Simulation summary

1. TaCoSi (space group #62), neutral antisite cobalt on the silicon sublattice (Co_Si), 24-site supercell: r2SCAN mean outward relaxation of the nearest neighbours around the defect -0.033 angstrom, maximum host-atom displacement 0.106 angstrom
2. Ni7Sn (space group #225), cobalt-for-nickel substitution (Co_Ni) (next to 12 Ni), on 1 of 28 sublattice sites: LDA (VWN) mean density of states in a window of roughly ±0.4 eV centred on EF 1.384 states/eV per atom, spin polarization P close to the Fermi level -30.92 %, net μ_spin per cell 9.765 Bohr magnetons, largest atomic spin magnetic moment 1.782 Bohr magnetons
3. Sr2Ag (space group C2/m), (001) surface, 15.0 Å film: PET-OMat-S (machine-learned potential) surface energy σ 0.30 J m-2
4. CaZnP (space group #12), (001) facet, film 12.5 angstroms in thickness: HSE06 ionization potential 3.14 eV
5. Ca2Ir4Ga3Al (space group P-4m2), neutral Ga vacancy (4-fold site), 30-atom cell, from the pure elements: PET-OMat-S (machine-learned potential) energy of formation 2.02 eV
6. Mo2GaC MAX phase, antimony-for-molybdenum substitution (Sb_Mo), on 1 of 16 sublattice sites: r²SCAN+SOC mean density of states in a window of roughly ±0.4 eV centred on EF 0.573 states/eV per atom
7. Pd8Cu, slab model of the (110) surface, slab thickness ca. 12 Å, Miller indices {100} in the underlying cubic lattice, Ni substitution at the outermost Pd positions: mBEEF mean density of states in a window of roughly ±0.2 eV centred on EF 0.842 states/eV per atom, spin polarization P close to the Fermi level -49.63 %, largest atomic spin magnetic moment 1.143 Bohr magnetons
8. SnTaNbO6 (space group #8), (010) facet, film 5.8 angstroms in thickness: mBEEF calculated bandgap 3.17 eV